{"formula": "SiPBr", "sg": "Ima2, No. 46", "case": "sulfur-for-bromine substitution (SBr), 1 in every 10 substituted", "xc": "LDA", "remark": "doubtful: it includes the strain energy of another functional's geometry", "substitution energy [eV]": 0.48}
{"formula": "α-quartz beryllium fluoride", "case": "boron-for-beryllium substitution (BBe), 1 in every 9 substituted", "xc": "LDA", "remark": "doubtful: it includes the strain energy of another functional's geometry", "substitution energy [eV]": 6.68}
{"formula": "Cd3SSeTe", "sg": "P3m1, No. 156", "case": "bromine-for-sulfur substitution (BrS) (site 2 of 2), 1 in every 6 substituted", "xc": "MACE-MPA-0 (machine-learned potential)", "substitution energy [eV]": -0.02}
{"formula": "cesium lithium sulfate (CsLiSO4)", "sg": "P63, No. 173", "case": "rubidium-for-cesium substitution (RbCs), 1 in every 4 substituted", "xc": "PBE+D3", "remark": "doubtful: it includes the strain energy of another functional's geometry", "substitution energy [eV]": 0.05}
{"formula": "fluorite-type CoSi2", "sg": "Fm-3m", "case": "Pt substituting for Co, 1 in 8", "xc": "PBEsol", "substitution energy [eV]": 0.18}
{"formula": "4H hexagonal silver", "case": "substitutional cadmium atom (CdAg) (site 2 of 2), 1 in every 36 substituted", "xc": "LDA", "remark": "doubtful: it includes the strain energy of another functional's geometry", "substitution energy [eV]": -0.33}
{"formula": "SnSi3C4", "sg": "P3m1", "case": "B substituting for C (site 1 of 4), under -1.5% of biaxial strain in the (0001) plane (on the ordered crystal's own axes), 1 in 16", "xc": "PET-OMAD-S (machine-learned potential)", "substitution energy [eV]": 1.70}
{"formula": "TiSiC2", "sg": "R3m", "case": "Hf substituting for Ti, under -1% of biaxial strain in the (0001) plane (on the ordered crystal's own axes), 1 in 16", "xc": "PBEsol", "substitution energy [eV]": 0.34}
{"formula": "ordered Mo0.5W0.5Se2", "sg": "P-6m2, No. 187", "case": "bismuth-for-selenium substitution (BiSe) (next to 3 Mo), 1 in every 16 substituted", "xc": "PBE+D3(BJ)", "substitution energy [eV]": 2.10}
{"formula": "niobium arsenide (NbAs)", "sg": "I41md, No. 109", "case": "molybdenum-for-niobium substitution (MoNb), 1 in every 18 substituted", "xc": "PBE", "remark": "doubtful: it includes the strain energy of another functional's geometry", "substitution energy [eV]": 1.02}
{"formula": "MnS", "sg": "R-3m", "case": "N substituting for S, 1 in 14", "xc": "PBEsol", "substitution energy [eV]": 0.82}
{"formula": "antifluorite Be2B", "sg": "Fm-3m", "case": "Si substituting for Be, 1 in 32", "xc": "PBEsol", "remark": "doubtful: it includes the strain energy of another functional's geometry", "substitution energy [eV]": -1.10}
{"formula": "Ta2Se", "sg": "P4/nmm, No. 129", "case": "niobium-for-tantalum substitution (NbTa) (8-fold site), 1 in every 16 substituted", "xc": "PBE+D3(BJ)", "substitution energy [eV]": -0.25}
{"formula": "TiHfCN", "sg": "R3m", "case": "S substituting for C, 1 in 7", "xc": "PBEsol", "substitution energy [eV]": 0.06}
{"formula": "TaNb2WRu2", "sg": "P4mm", "case": "Bi substituting for Ta, 1 in 4", "xc": "r2SCAN", "substitution energy [eV]": 2.86}
{"formula": "Be3Te2S", "sg": "Cc, No. 9", "case": "boron-for-beryllium substitution (BBe) (site 3 of 3), 1 in every 18 substituted", "xc": "PBEsol", "substitution energy [eV]": 3.08}
{"formula": "iron(II) iodide (FeI2)", "sg": "P-3m1, No. 164", "case": "copper-for-iron substitution (CuFe), 1 in every 8 substituted", "xc": "vdW-DF2", "remark": "doubtful: it includes the strain energy of another functional's geometry", "substitution energy [eV]": 0.00}
{"formula": "manganese diboride (MnB2)", "sg": "P6/mmm, No. 191", "case": "silver-for-manganese substitution (AgMn), 1 in every 8 substituted", "xc": "PBEsol", "remark": "doubtful", "substitution energy [eV]": 5.01}
{"formula": "WGeSi", "sg": "P4/mmm, No. 123", "case": "tin-for-germanium substitution (SnGe), 1 in every 8 substituted", "xc": "PET-OMat-S (machine-learned potential)", "substitution energy [eV]": 1.19}
{"formula": "Zn3S2Se", "sg": "Cm, No. 8", "case": "phosphorus-for-selenium substitution (PSe) (site 2 of 2), 1 in every 6 substituted", "xc": "PET-OMat-S (machine-learned potential)", "substitution energy [eV]": 1.46}
{"formula": "cubic ReO3", "sg": "Pm-3m", "case": "N substituting for O, 1 in 24", "xc": "PBEsol", "substitution energy [eV]": 2.83}
{"formula": "Ti2CN", "sg": "I41/amd, No. 141", "case": "oxygen-for-nitrogen substitution (ON), 1 in every 8 substituted", "xc": "LAK", "remark": "doubtful: it includes the strain energy of another functional's geometry", "substitution energy [eV]": -1.99}
{"formula": "Mn2Co21B6", "sg": "Fm-3m, No. 225", "case": "iron-for-cobalt substitution (FeCo) (12-fold site), 1 in every 21 substituted", "xc": "PBEsol", "remark": "doubtful", "substitution energy [eV]": -0.05}
{"formula": "ordered CdS0.75Te0.25", "sg": "P3m1, No. 156", "case": "chlorine-for-sulfur substitution (ClS) (site 2 of 3), 1 in every 12 substituted", "xc": "r2SCAN+D3(BJ)", "remark": "doubtful: it includes the strain energy of another functional's geometry", "substitution energy [eV]": 0.72}